Computed values

Co$_{6}$Sn$_{2}$B [Fm$\bar{3}$m] was studied in r2SCAN meta-GGA, where its mean atomic volume equals 12 Å3/atom.
Within r2SCAN meta-GGA, HfTiCuZn [F$\bar{4}$3m] is found to have an unscreened Drude plasma energy of 3.23 eV, a position of the lowest plasmon resonance of 14.48 eV, a −Re(ε)/Im(ε) at a wavelength of 633 nm of 0.06, a solar energy absorption of an opaque layer of 48 %, a visible light transmission (VLT) through a 10 nm film of 35 % and an average imaginary part of the interband relative permittivity (800–2500 nm) of 28.
SrNiIn [Pnma] was studied in r2SCAN meta-GGA, where its average Bader charge of Sr equals 1.27 e, its average Bader charge of Ni equals -0.90 e and its average Bader charge of In equals -0.37 e.
Hf$_{4}$BiSbP$_{2}$ [P$\bar{6}$m2] was studied in r2SCAN meta-GGA (remark: metallic, and in good metals electrons carry most of the heat), where its ratio of bulk modulus to shear modulus equals 1.72, its v$_{l}$ equals 4.49 km/s, its shear-wave speed c$_{s}$ equals 2.57 km/s, its Debye velocity equals 2.85 km/s, its T$_{D}$ equals 308 K and its minimum lattice contribution to the thermal conductivity equals 0.71 W m-1 K-1.
SrCa$_{2}$ZnF$_{8}$ [P2/m] was studied in r2SCAN meta-GGA, where its electron effective mass in a direction tilted 17 degrees from the perpendicular to the ab plane equals 0.59 m_e, its conduction-band effective mass at 17° from the a axis equals 0.64 m_e and its electron effective mass m$_{e}$* along the b direction equals 0.65 m_e.
Zr$_{2}$Fe$_{21}$B$_{6}$ [Fm$\bar{3}$m] was studied in r2SCAN meta-GGA, where its magnetization equals 1.81 T and its spin polarization of the density of states at the Fermi level equals -48 %.
Within r2SCAN meta-GGA, La2Pd4Ga3 [Cmce] is found to have a volume-normalised absorption cross-section of a small spherical particle in water over 400–700 nm of 18 μm²/μm³ and a volume-normalised absorption cross-section of a small spherical particle in water over 700–1350 nm of 5.5 μm²/μm³.
Rh$_{4}$AuGa$_{3}$ [P4/mmm] was studied in r2SCAN meta-GGA, where its mean atomic volume equals 14 Å3/atom.